Computed values

Within r2SCAN+rVV10, a neutral S-on-Te antisite (site 5 of 7) in W4STe7 [Pm] (24-atom cell, from the pure elements) is found to have a defect formation energy of -1.24 eV. Within SevenNet-0 (machine-learned potential), neutral interstitial H (Hᵢ) in UCu₂P₂O₁₀ [C2/m, No. 12] (30-atom cell, from the pure elements) is found to have a defect formation energy of -0.98 eV. Neutral interstitial N (Nᵢ) in InGa₆N₇ [R3, No. 146] (28-atom cell, from the pure elements) was studied in DFT (PBEsol), where its defect formation energy equals 4.16 eV. A neutral Te vacancy defect (Vac_Te) in RbAg₃Te₂ [P3̄m1, No. 164] (36-atom cell, from the pure elements) was studied in hybrid DFT (HSE06), where its defect formation energy equals 2.28 eV. A neutral Ti vacancy defect (Va_Ti) (site 2 of 4) in Ti₉VSi₆ [P312, No. 149] (32-atom cell, from the pure elements) was studied in r2SCAN+rVV10, where its defect formation energy equals 2.85 eV. Within hybrid DFT (HSE06), a neutral N vacancy (site 1 of 8) in HfTa2Nb5N8 [P1] (32-atom cell, from the pure elements) (remark: doubtful: it includes the strain energy of another functional's geometry) is found to have a defect formation energy of 2.84 eV. A neutral Sb vacancy (4-fold site) in Ba3Mg2Cu2Sb4 [P-3m1] (44-atom cell, from the pure elements) was studied in DFT (PBEsol), where its defect formation energy equals 2.92 eV. Within r2SCAN-L, neutral interstitial S (Sᵢ) in Ca₃Sc₃ZnS₈ [R3̄m, No. 166] (60-atom cell, from the pure elements) (remark: doubtful: it includes the strain energy of another functional's geometry) is found to have a defect formation energy of 1.14 eV. Within MACE-MPA-0 (machine-learned potential), a neutral Pd vacancy defect (Vac_Pd) (site 1 of 3) in Pd₅Al₆ [C2/m, No. 12] (33-atom cell, Al-rich) is found to have a defect formation energy of 0.53 eV. A neutral Ni-on-Ge antisite in SrNiSn2Ge [I4mm] (25-atom cell, from the pure elements) was studied in BEEF-vdW (remark: doubtful: it includes the strain energy of another functional's geometry), where its defect formation energy equals 0.57 eV. Neutral antisite Mo on the Ta sublattice (Mo_Ta) in Ta₂MoN₃ [P6̄m2, No. 187] (24-atom cell, from the pure elements) was studied in DFT (LDA) (remark: doubtful: it includes the strain energy of another functional's geometry), where its defect formation energy equals 1.49 eV. Within r2SCAN+SOC, a neutral Au vacancy defect (Vac_Au) in Ti₃AuH₃ [Pm3̄n, No. 223] (28-atom cell, from the pure elements) (remark: doubtful: it includes the strain energy of another functional's geometry) is found to have a defect formation energy of 3.66 eV. Within DFT (LDA), a neutral C interstitial in VNbMo2O10 [P4mm] (28-atom cell, from the pure elements) (remark: doubtful: it includes the strain energy of another functional's geometry) is found to have a defect formation energy of 3.97 eV. A neutral Si vacancy defect (Vac_Si) (site 8 of 12) in SnGeSi₁₂ [R3m, No. 160] (56-atom cell, from the pure elements) was studied in hybrid DFT (HSE06) (remark: doubtful: it includes the strain energy of another functional's geometry), where its defect formation energy equals 3.80 eV. A neutral In-on-Sb antisite in In3SbSe2 [I4/mmm] (30-atom cell, from the pure elements) was studied in PET-OMAD-S (machine-learned potential), where its defect formation energy equals 0.35 eV. A neutral Sn vacancy defect (Vac_Sn) in Au₃InSnBi [R3, No. 146] (24-atom cell, from the pure elements) was studied in PET-OMat-S (machine-learned potential), where its defect formation energy equals 0.87 eV.